Calculated properties

| Compound | System | Method | Remark | Pressure derivative of the migration barrier, dE_m/dP [Å^3] | Biaxial strain sensitivity of the activation energy for migration, (001) plane, tension positive [meV/%] | min. dE_m/dε over orientations (uniaxial stress ∥ [100], tensile ε > 0) [meV/%] | Upper limit over orientations of the slope of hopping barrier versus tensile strain, uniaxial loading along [100] [meV/%] |
|---|---|---|---|---|---|---|---|
| bromellite (BeO) | interstitial argon (Ar_{i}) diffusion, path: the lowest for long-range travel, charge 0 | HSE | a rival form or path lies close; not checked against measurements | -0.7 | -278 | -159 | 5 |